| formula | space group | system | theory | remark | result |
|---|---|---|---|---|---|
| 2H-aluminum nitride | - | beryllium–vacancy defect pair (Be_Al–V_N), charge +1, Cs symmetry, atom: the defect's Be, with 3 N as neighbours | r²SCAN | - | on-site IFC along the stiffest principal axis (rest of the lattice fixed) 15.0 eV/Å²; second-largest eigenvalue of the single-atom Hessian (all other atoms frozen) 14.1 eV/Å²; self-force constant along the softest principal axis with the rest of the lattice frozen 9.07 eV/Å² |
| clean NiSi(010) slab (Miller indices referred to the Pnma cell with b shortest) | - | surface Si atom (bonded to 4 Ni and Si, and to N of the adsorbate; 0.1 Å above the adsorbate-free surface's top heavy atom; one of 2 alike) beside intact adsorbed Hf(NEtMe)4, coverage 0.44 × 10¹⁴ cm⁻² | PBEsol ΔSCF on r2SCAN+rVV10 geometries | its lab check passed, but had no case like this; the thin slab distorts; the surface is metastable, as it has a lower form | Si 2p3/2 core-level binding energy relative to E_F (calibrated against one experimental peak) 99.91 eV; Si 2p3/2 binding energy shift relative to the substrate peak 0.15 eV |
| individual Mo adatom on Cu(111) in the presence of 0.25 ML of coadsorbed I | - | - | RPBE | not checked against measurements; the adatom is metastable, as it's lower once it enters or rearranges the surface; it may sink or react before it hops; the added element's arrangement is assumed | activation energy for adatom hopping along the easiest direction 0.332 eV |
| molybdenum phosphide | P-6m2 | Pd solute, chemical potentials bounded by the elemental phases or spontaneous vacancy formation, competing compounds not considered | PBEsol on r2SCAN geometries | the same calculation in r2SCAN missed its lab check; this route is in doubt | Mo-rich equilibrium activation enthalpy of diffusion via V_Mo, with its most stable site as the zero of energy 6.29 eV; Q (V_Mo mechanism, equilibrium, P-rich, from the most stable site) 4.75 eV |
| monoclinic hafnium oxide | P21/c | nitrogen–yttrium defect pair (N_O–Y_Hf), charge +3, spin 1/2, on the O site with 3 Hf at a mean 2.08 Å, about C1 symmetry, nucleus: Hf with 7 O at 2.03 to 2.49 Å, 3.41 Å from the atom with the most spin | PBEsol on HSE06 geometries | the isotropic part lacks core polarization | A_iso(¹⁷⁷Hf) 10.1 MHz; dipolar ¹⁷⁷Hf hyperfine coupling constant T (A∥ = a_iso + 2T) 1.43 MHz |
| the aqueous cleavage of the Ge-O bond of Ge(OGeH3)(OH)2-OGeH3 (a cluster model of GeO2) by HF with H3O⁺ | - | 3 further explicit waters, etchant at 1 mol/L, its parts already together, associative path | LC-ωPBE-D3(BJ)/SMD//B3LYP-D4 | this method missed its lab check | activation free energy at 25 °C (largest rise from the reactants or any earlier minimum) 35.8 kJ/mol; per-bond log10 TST rate (rate in s⁻¹) for 1 M preassociated etchant at T = 25 °C 6.5 |
| rhombohedral LaAlO3 | R-3c | Mg on Al's site next to Sr on La's site, in its lowest form at each charge | HSE | rough, as the host's stress is far from linear; the pair may not be bound; not checked against measurements | formation enthalpy change ΔH_f of the defect (q = -2, E_F = E_VBM) at -1.5% hydrostatic volumetric strain 153 meV; formation enthalpy change ΔH_f of the defect (q = -2, E_F = E_VBM) at +1.5% hydrostatic volumetric strain -155 meV; formation enthalpy change of the defect in charge state -2 with +2% equibiaxial strain in the (001) plane, Fermi energy at the valence-band edge -486 meV; ΔE_form (-1% strain, uniaxial stress ∥ [100], q = -2, E_F at VBM, most stable orientation) -133 meV; ΔE_form (+1% strain, uniaxial stress ∥ [100], q = -2, E_F at VBM, most stable orientation) -114 meV |
| pristine Ta-terminated θ-TaN (0001) surface | - | ordered monolayer of the phosphonic acid C12H27O3P (R-PO(OH)2 → RPO3H* + ½ H2, R = dodecyl), Γ = 4.48 molecules nm⁻², 1/cell | r2SCAN+rVV10 on rev-vdW-DF2 geometries | not checked against measurements | WF of the uncoated surface 5.25 eV |
| amorphous oxide of In and Ga in the atomic ratio 1:1 | - | In atom (bonded to 6 O; 3.97 Å from the defect) at an O vacancy with one H 3.7 Å away (charge -1; as H on metal; the missing O was bonded to 1 In and 2 Ga; the metals nearest to the vacant site are In at 1.5 Å, In at 2.0 Å, In at 2.4 Å, In at 3.3 Å and Ga at 3.3 Å) | r²SCAN | such values missed their lab check, which had only other elements; a learned potential made the glass; it may ionize in a larger cell; metals trap two of the electrons, and in HSE06 such forms are almost never as stable as charge +1 | nuclear quadrupole interaction constant C_Q(¹¹⁵In) 211 MHz; electric field gradient asymmetry parameter 0.64 |
| Si(001)-(2×1) surface terminated with hydrogen except at the reaction site | - | band of the antisymmetric deformation of GeH3 bonded to Ge (2 modes per cell) at the reacting site after the step Ge2H6(g) → Ge2H5* + H* (at the two atoms of one dimer (bare Ge and bare Ge)), 2.4 nm² supercell | r2SCAN+rVV10 | not checked against measurements; the product may have lower forms | IR intensity per cell from the dynamic dipole normal to the surface 15 km/mol |
| bilayer of GaSe-type GaInSe2 (Se-Ga-In-Se from the bottom) on ZrSe2 midway between AbC AbbA and AbC BccB stacking | - | atomic planes listed from the bottom, A/B/C for anions, layers strained to share one in-plane unit cell | rev-vdW-DF2 | not checked against measurements; sensitive to the choice of valence shells | energy relative to AbC AbbA stacking 28.44 meV per unit cell; d_int (distance between the layers' facing atomic planes) 3.214 Å |
| polar orthorhombic HfO2 (space group 29) with cation-site Nd at 6.25% and compensating O vacancies on 1.56% of the O sublattice | - | coherent with the (111) plane of the polar phase at -2% biaxial strain, in its own most stable orientation, one SQS supercell (Hf30Nd2O63) | r²SCAN | not checked against measurements | shortest lattice parameter of the pseudocubic cell 5.041 Å; middle pseudocubic lattice parameter 5.078 Å; maximum pseudocubic lattice parameter 5.229 Å |
| reaction Ru(C6H6)(tmm)* → Ru(cyclo[CCHCHCHCHCH])(tmm)* + H* on Ru(0001) precovered with 10.1 H per nm² | - | 1.59 nm² cell, tmm: trimethylenemethane | rev-vdW-DF2 | the barrier may be too high, as the path starts above the reactants' lowest state; the search may have missed a lower arrangement of the layer | length of the breaking C-H bond in the transition state 1.55 Å; TS imaginary mode frequency with a frozen slab (absolute value) 814 cm⁻¹; net QTAIM charge on the adsorbate in the transition state -0.14 e; E_ZPE(TS) − E_ZPE(IS) -0.13 eV |
| cubic gallium arsenide | - | silicon–vacancy defect pair (Si_Ga–V_Ga), charge 0, spin 1, about C1 symmetry, nucleus: As with 1 Si at 2.36 Å and 2 Ga at 2.46 to 2.48 Å, 3.9 Å from the atom with the most spin | PBEsol on HSE06 geometries | the ground state is unsure; rough, as it's sensitive to the k-mesh; the isotropic part lacks core polarization; in a test radical the isotropic part was over 25% off the all-electron value | ⁷⁵As isotropic hyperfine coupling constant a_iso 58.7 MHz; ⁷⁵As anisotropic hyperfine constant b (A∥ = a + 2b) 10.1 MHz |
| HfZrO4 | Pc | Si on Hf's site next to interstitial O, polar orthorhombic phase, Hf and Zr in alternate (001) planes, charge -2, at a 3-fold site of O, C1 symmetry, local vibrational mode: the 3rd highest of 3 found about its light atoms, mostly of atoms other than the defect's O and Si | PBEsol at r2SCAN's lattice | its lab check passed, but had no case like this; may lie within the host's longitudinal optical band | harmonic frequency 795 cm⁻¹ |
| Si3Ge (P-4m2) with Tl on 3.12% of the Ge sites (3.8×10²⁰ cm⁻³) | - | ordered alloy, periodic array of neutral dopants, at the undoped r2SCAN lattice, no spin-orbit coupling | r²SCAN | not checked against measurements | hole Fermi energy (E_v − E_F) with the acceptors replaced by host atoms and their holes compensated by jellium 0.187 eV |
| amorphous In-Ga-Zn-O (In:Ga:Zn = 1:4:1) | - | O atom (bonded to 1 In and 2 Ga; 3.03 Å from the defect) at an O vacancy (charge 0; the missing O was bonded to 3 Ga; nearest metals Ga at 1.4 Å, Ga at 1.7 Å, Ga at 2.4 Å, Ga at 3.5 Å and In at 3.6 Å) | r²SCAN | such values missed their lab check; a learned potential made the glass | C_Q(¹⁷O) 5.30 MHz; electric field gradient asymmetry parameter 0.51 |
| amorphous oxide of Ga and Zn in the atomic ratio 2:1 | - | O atom (bonded to 2 Ga and 1 Zn; 3.46 Å from the defect) at an O vacancy holding one H (charge -1; as H on metal; the missing O was bonded to 2 Ga and 1 Zn; nearest metals Ga at 1.4 Å, Zn at 1.8 Å, Ga at 2.2 Å, Ga at 3.1 Å and Ga at 3.2 Å) | r²SCAN | not checked against measurements; a learned potential made the glass; metals trap two of the electrons; without the cell's charged background, about 0.2 eV higher per unit of positive charge; with the core hole its sign may differ | O 1s binding energy shift in the initial-state approximation, relative to the O mean in the pristine film -0.23 eV; ΔE_B(O 1s, initial state) with respect to the same site in the defect-free cell 0.10 eV |
| gas-phase protolysis Ru(C2H5)Cp(CO)2 + CH3CH2OH → Ru(CH3CH2O)Cp(CO)2 + C2H6 | - | - | PW6B95-D3(BJ)//ωB97X-D3(BJ) | the same calculation in ωB97M-V missed its lab check on transition metals' reaction enthalpies | reaction enthalpy ΔH_r (298 K) 4.7 kJ/mol |
| gold | Fm-3m | nitrogen at an interstitial site, ground-state configuration, N adjacent to 4 Au | r²SCAN | - | Bader charge on N -0.74 e; volume of the N atom's Bader basin 9.1 Å^3 |
| isolated Zr adatom at the B-type step (triangular microfacet) on Hf(0001) | - | - | transition-state theory on RPBE with PBEsol's prefactor | the same calculation in r2SCAN+rVV10 missed its lab check on barriers; only a scale, as the barrier is under 3 kT | single-path hop rate of a step-attached adatom along the step foot at 100 °C 1.2e+11 s⁻¹; single-path hop rate of a step-attached adatom along the step foot at 250 °C 2.6e+11 s⁻¹; single-path hop rate of a step-attached adatom along the step foot at 400 °C 4e+11 s⁻¹ |
| boron nitride | F-43m | nickel incorporated on the boron sublattice, charge 0, spin 3/2, about Td symmetry, nucleus: B with 4 N at 1.53 to 1.58 Å, 2.6 Å from the atom with the most spin, mean of 12 alike | PBEsol on HSE06 geometries | the sign means little, as η is near 1 | C_Q(¹¹B) 0.20 MHz |
| protolytic elimination of CH4 from Al(CH3)2(NH2) + NH3 to form Al(CH3)(NH2)2 in the gas phase | - | - | PW6B95-D3(BJ)//ωB97X-D3(BJ) | the same calculation in ωB97M-V missed its lab check on activation energies | enthalpy of activation at 298 K (singlet pathway, from separated reactants) 37.4 kJ/mol |
| amorphous-phase GeSe | - | reaction Ge-Ge + CH3OH → Ge-OCH3 + H-Ge of one molecule with one Ge-Ge bond, at a 2.47 Å bond chosen as representative, where the Ge under attack is bound to 2 Se and 2 Ge and the departing Ge to 2 Se and 2 Ge, the latter's back bonds at 91°, 102° and 151° to the bond | PBE0-D3(BJ) on r2SCAN+rVV10 geometries | a learned potential made the glass | calculated E_LUMO − E_HOMO at Γ for the starting cell without the molecule 1.97 eV; calculated supercell band gap at Γ with the unreacted molecule nearby 1.92 eV; calculated E_g(Γ) at the transition state 1.91 eV; calculated zone-center band gap of the reacted supercell 1.92 eV |
| reaction Cu(hfac)(vtms)* → Cu(hfac)* + vtms* on Al-terminated θ-CuAl2(001) precovered with 5.5 C2H5 per nm² | - | 1.83 nm² cell, hfac: hexafluoroacetylacetonate, vtms: vinyltrimethylsilane, SiC5H12 | harmonic transition-state theory on RPBE//rev-vdW-DF2 | the surface itself rearranges; it may split as it lands; no saddle was found on the path; may be too fast, as any rise to the separated fragments isn't counted; the reactant is unbound in this method, so this means little | log10(k_f/s⁻¹) at 200 °C -0.1; log10(k_f/s⁻¹) at 300 °C 2.5; log10(k_f/s⁻¹) at 400 °C 4.4 |
| Al(CH3)3* → Al(CH3)2* + CH3* on CH2CHCH2-precovered (3.0 nm⁻²) Al/Rh-terminated RhAl(110) | - | 1.01 nm² surface supercell | RPBE//rev-vdW-DF2 | the barrier may be too high, as the path starts above the reactants' lowest state; the saddle has no imaginary mode on a rigid slab; the layer rearranges into a higher form than its reference, and a lower one may exist; the reactant is unbound in this method, so this means little | forward barrier E_a,fwd, referenced to the adsorbed reactant 0.82 eV |
| Pt at the Cu(111)/Ta2N(0001) coincidence interface (trigonal Ta2N, Ta-terminated) | - | 1 solute per 0.72 nm², 13:9 surface unit cell match, twist angle 13.9°, Ta2N strain -1.2% and -1.2% | RPBE | not checked against measurements; an idealized interface, with no sites tried inside the Ta2N | lowest segregation energy, referenced to a substitutional site in bulk Cu (negative values favour segregation) -0.35 eV |
| an N vacancy with added 2 H near the interface of Si3N4 on the polar faces of GaN | - | 6.0 Å into the GaN from interface 2, the N face, (000-1), of GaN against Si3N4 | r²SCAN | one site in one model; not checked against measurements | E_B (positive = exothermic binding) from 2 atomic H, same charge +1 on both sides of the reaction 4.33 eV; E_B (positive = exothermic binding) from 2 atomic H, same charge 0 on both sides of the reaction 4.02 eV; E_B (positive = exothermic binding) from 2 atomic H, same charge -1 on both sides of the reaction 4.22 eV; energy to remove 2 H atoms to the free-atom limit, Fermi level at the bottom of the GaN conduction band 4.33 eV |
| CHCCHCHCCH adsorbed on the Rh (100) facet | - | - | r2SCAN+rVV10//rev-vdW-DF2 | the same calculation in rev-vdW-DF2 missed its lab check | ΔE_ads (negative for stable adsorption) -7.37 eV; formation energy relative to CH4(g) and H2(g) 5.23 eV |
| F diffusion along the coincidence interface of Rh(111) with Al-terminated α-Al2O3(0001) | - | coincidence-site match of 3:1 surface cells, θ = 30°, Al2O3 strain -2.2%, -2.2% | RPBE | the same calculation in r2SCAN missed its lab check; an idealized interface; the cell's two interfaces act on each other across the thin layer | diffusion activation energy along [-101], including any defect formation 2.03 eV; diffusion activation energy along [1-21], including any defect formation 2.03 eV |
| an adlayer of atomic B on Ir(100) | - | 1.19 nm² cell | rev-vdW-DF2 | the surface itself rearranges | average formation energy per adsorbed species at 15.9 per square nanometre, relative to BH3 and H2 in the gas phase -1.79 eV; average formation energy per adsorbed species at 20.1 per square nanometre, relative to BH3 and H2 in the gas phase -1.68 eV; average formation energy per adsorbed species at 23.5 per square nanometre, relative to BH3 and H2 in the gas phase -1.33 eV |
| Hf(NMe2)4 adsorbed on bare 4H-SiC(11-20) | - | 0.93 intact molecules per nm² | rev-vdW-DF2//r2SCAN+rVV10 | the same calculation in r2SCAN+rVV10 missed its lab check; partly dissociated, with a bond stretched by over 18% | binding energy to the surface (negative if bound) -5.05 eV |